{"formula": "indium aluminum arsenide In3AlAs4", "sg": "P-43m, no. 215", "case": "Pt_{i} defect, alloy with an ordered atomic arrangement", "xc": "HSE06", "remark": "a lower state may be missing; this method missed its lab check", "highest stable defect charge state [e]": 1, "lowest stable charge state [e]": 0.00}
{"formula": "rhombohedral Sb2Te3", "case": "Ca_{Sb} defect", "xc": "HSE06", "remark": "this method missed its lab check", "highest stable defect charge state [e]": 0.00, "lowest stable charge state [e]": -1}
{"formula": "cubic CdS", "sg": "F-43m, no. 216", "case": "Be_{Cd} defect", "xc": "HSE06", "remark": "a charge may not be stable; a further charge may be stable", "highest stable defect charge state [e]": 2, "lowest stable charge state [e]": 0.00}
{"formula": "zinc tin oxide Zn2SnO4", "sg": "P4122, no. 91", "case": "Ta_{Zn} defect, site 4a, first coordination shell 6 × O, average site–O distance 2.13 Å", "xc": "r2SCAN with HSE06 band edges", "remark": "a lower state may be missing; a further charge may be stable", "highest stable defect charge state [e]": 3, "lowest stable charge state [e]": 1}
{"formula": "S3SeZn4", "sg": "P-43m, no. 215", "case": "Pd_{Zn} defect, alloy with an ordered atomic arrangement", "xc": "HSE06", "highest stable defect charge state [e]": 1}
{"formula": "HfSiO4", "sg": "I41/amd", "case": "K on Si's site", "xc": "r2SCAN with HSE06 band edges", "highest stable defect charge state [e]": 3, "lowest stable charge state [e]": -3}
{"formula": "InAl3P4", "sg": "P-43m", "case": "Mo on In's site, an ordered alloy", "xc": "HSE06", "highest stable defect charge state [e]": 1, "lowest stable charge state [e]": -1}
{"formula": "InAlP2", "sg": "P-4m2", "case": "Pt on In's site", "xc": "HSE06", "highest stable defect charge state [e]": 1, "lowest stable charge state [e]": -2}
{"formula": "rhombohedral BaO3Ti", "sg": "R3m, no. 160", "case": "Mg_{Ti} defect", "xc": "r2SCAN with HSE06 band edges", "remark": "a further charge may be stable", "highest stable defect charge state [e]": 0.00, "lowest stable charge state [e]": -2}
{"formula": "Al8SbAs7", "sg": "F-43m", "case": "Ca on Al's site, an ordered alloy, on the 16e site with 4 As neighbours at a mean 2.48 Å", "xc": "HSE06", "remark": "not checked against measurements", "highest stable defect charge state [e]": 0.00, "lowest stable charge state [e]": -1}
{"formula": "GaAlSb2", "sg": "P-4m2", "case": "Bi on Al's site, an ordered alloy", "xc": "r2SCAN+rVV10 with HSE06 band edges", "remark": "a charge may not be stable", "highest stable defect charge state [e]": 2}
{"formula": "gallium aluminum phosphide GaAl3P4", "sg": "P-43m, no. 215", "case": "Zn_{Al} defect, alloy with an ordered atomic arrangement", "xc": "r2SCAN with HSE06 band edges", "remark": "a further charge may be stable; this method missed its lab check", "highest stable defect charge state [e]": 0.00, "lowest stable charge state [e]": -1}
{"formula": "stibnite S3Sb2", "case": "Ge_{Sb} defect, at the 4c position, 5 × S at ⟨d⟩ = 2.70 Å", "xc": "HSE06", "remark": "not checked against measurements", "highest stable defect charge state [e]": 1, "lowest stable charge state [e]": -1}
{"formula": "Ga_B next to an adsorbed H atom in freestanding single-layer h-BN", "xc": "dielectric-dependent range-separated hybrid r2SCAN", "most positive thermodynamically stable charge [e]": 1, "most negative stable charge state [e]": -1}
{"formula": "magnesium zinc oxide MgZnO2", "sg": "Pmc21, no. 26", "case": "Ba_{Zn} defect, alloy with an ordered atomic arrangement", "xc": "DD-RSH-CAM", "remark": "a charge may not be stable; a further charge may be stable", "highest stable defect charge state [e]": 1}
{"formula": "magnesium cadmium telluride Mg3CdTe4", "sg": "P-43m, no. 215", "case": "B_{Cd} defect, alloy with an ordered atomic arrangement", "xc": "HSE06", "remark": "a further charge may be stable; this method missed its lab check", "highest stable defect charge state [e]": 1, "lowest stable charge state [e]": -1}
{"formula": "Al2MgO4 spinel", "case": "Zn_{i} defect", "xc": "HSE06", "remark": "a lower state may be missing; a further charge may be stable; this method missed its lab check", "highest stable defect charge state [e]": 2}
{"formula": "zircon-type O4SiZr", "case": "Pt_{Si} defect", "xc": "HSE06", "highest stable defect charge state [e]": 2, "lowest stable charge state [e]": -4}
{"formula": "galena (PbS)", "sg": "Fm-3m", "case": "Co on Pb's site", "xc": "r2SCAN+rVV10 with HSE06 band edges", "remark": "a charge may not be stable; this method missed its lab check", "highest stable defect charge state [e]": 0.00, "lowest stable charge state [e]": -1}
{"formula": "Al4AsSb3", "sg": "P-43m, no. 215", "case": "Nb_{Al} defect, alloy with an ordered atomic arrangement", "xc": "HSE06", "highest stable defect charge state [e]": 1}
{"formula": "2H-MoSe2", "sg": "P63/mmc, no. 194", "case": "Pd_{Mo} defect", "xc": "DD-RSH-CAM", "highest stable defect charge state [e]": 1}
{"formula": "luzonite-type AlAs4Ga3", "case": "Ni_{Ga} defect, alloy with an ordered atomic arrangement", "xc": "DD-RSH-CAM", "remark": "this method missed its lab check", "highest stable defect charge state [e]": 0.00, "lowest stable charge state [e]": -1}
{"formula": "Al2AsSb", "sg": "P-4m2, no. 115", "case": "Ta_{Al} defect, alloy with an ordered atomic arrangement", "xc": "DD-RSH-CAM", "remark": "a charge may not be stable", "highest stable defect charge state [e]": 2}
{"formula": "magnesium zinc selenide MgZnSe2", "sg": "P-4m2, no. 115", "case": "Pt_{Zn} defect, alloy with an ordered atomic arrangement", "xc": "DD-RSH-CAM", "remark": "a charge may not be stable", "highest stable defect charge state [e]": 2}